First-principles data

Q: What does PBEsol give for monoclinic FrAu2CuSe2 (C2/m) (ε_[010] = -1%, uniaxial)?
A: The lowest optical phonon at the zone centre (negative if imaginary) is 34.75 cm⁻¹, the mean electronic relative permittivity is 6.481 and the long-wavelength refractive index (mean over directions) is 2.546.

Q: What does HSEsol give for Y4SiGeS2 (I-4m2)?
A: The calculated band gap is 0.00 eV.

Q: What does HSE06 give for tetragonal YAgF4 (P4/mmm) (cell parameters taken from LaAgF4)?
A: The calculated band gap is 4.72 eV.

Task: estimate the SevenNet-l3i5 (machine-learned potential) result for trigonal Pt3Cu2 (P-3m1).
Answer: bulk modulus 191 GPa

Q: What does r²SCAN give for zircon lutetium vanadate (ε_[110] = +2%, uniaxial)?
A: The energy relative to the unstrained cell is 1.289 meV/atom and the uniaxial stress, positive in tension is 1.645 GPa.

Q: What does r²SCAN give for monoclinic SrCaHf3O8 (Cm)?
A: The highest zone-centre vibration of the computed cell is 661.4 cm⁻¹ and the energy of mixing from Ca2Hf3O8 and Sr2Hf3O8 in the C2/m structure is 4.573 meV/atom.

Q: What does MS1 give for rhombohedral ScAlPAs (R3m)?
A: The electron effective mass is 1.64 electron masses.

Q: What does PBEsol give for tetragonal Cs2TeCl4I2 (I4/mmm) (under an applied pressure of 4.5 GPa) (remark: without LO-TO splitting)?
A: The highest zone-center phonon is 286 cm⁻¹.

Task: estimate the HSE06 result for rhombohedral InAl3N2Sb2 (R3m).
Answer: volume 20.0 Å³ per atom

Task: estimate the HISS result for trigonal CoNiCuSn2 (P3m1) (biaxially strained by +1% in the (11-20) plane).
Answer: density of states within about 0.2 eV of the Fermi level 0.350 states/eV per atom, energy relative to the unstrained cell 2.308 meV/atom and mean in-plane stress, positive in tension 2.324 GPa

Task: estimate the HSE06 result for Zr6ScGa2P3 (C2/m) (remark: without LO-TO splitting).
Answer: highest zone-center phonon 432 cm⁻¹

Task: estimate the SCAN result for SnSiGe2 (Pmm2).
Answer: volume 24.7 Å³ per atom

Task: estimate the PET-OMAD-S (machine-learned potential) result for hexagonal MgZnSi (P-62m).
Answer: volume 16.5 Å³ per atom

Task: estimate the r2SCAN+rVV10 result for rhombohedral InGa4P3As2 (R3m) (ε_[11-20] = +1.5%, uniaxial).
Answer: volume 22.3 Å³ per atom

Task: estimate the HSE06 result for ZrMoZn4 (F-43m).
Answer: density of states within about 0.2 eV of the Fermi level 0.319 states/eV per atom

Q: What does HSE06 give for TiMo3 (Immm)?
A: The volume is 15.4 Å³ per atom.

Q: What does vdW-DF-C09 give for ZnCuO2 (P4/mmm)?
A: The calculated band gap is 0.00 eV.

Task: estimate the Stillinger-Weber (force field) result for Cd2STe (P-4m2) (+3.6% uniaxial strain along [100]).
Answer: energy relative to the unstrained cell 7.346 meV/atom and uniaxial stress, positive in tension 2.296 GPa

Task: estimate the PBEsol result for GaAl2B2N5 (Imm2).
Answer: electron effective mass 0.50 electron masses

Task: estimate the PET-OMAD-S (machine-learned potential) result for hexagonal Mg3ZnO4 (P-6m2).
Answer: volume 11.2 Å³ per atom

Q: What does GAM give for SrRhAs (P63/mmc)?
A: The volume is 24.2 Å³ per atom.

Task: estimate the PET-OMat-S (machine-learned potential) result for NiIn4 (Pm-3m).
Answer: shear modulus (Hill average) 16.40 GPa, Young's modulus (Hill average) 44.26 GPa, elastic constant C11 103.3 GPa, elastic constant C12 21.90 GPa, elastic constant C44 7.96 GPa and Poisson's ratio (Hill average) 0.349

Q: What does GFN1-xTB (tight binding) give for InGaAl2P4 (Amm2) (-0.5% biaxial strain in the (001) plane)?
A: The energy relative to the unstrained cell is 0.343 meV/atom and the mean in-plane stress, positive in tension is -0.487 GPa.

Task: estimate the PBEsol result for tetragonal Ca4BiS2Br (I4/mmm).
Answer: calculated band gap 0.97 eV